Calculated properties

When BiScO₄ (space group P2/c) is calculated with DFT (r2SCAN), the frequency of the highest phonon mode is 694 cm^-1, the highest LO phonon frequency at Γ is 689 cm^-1, the mean phonon frequency is 348 cm^-1, the Debye characteristic temperature from the first moment of the phonon spectrum is 667 K, the largest frequency gap in the phonon band structure is 0 cm^-1 and the zero-point energy (ZPE) is 64.6 meV atom⁻¹.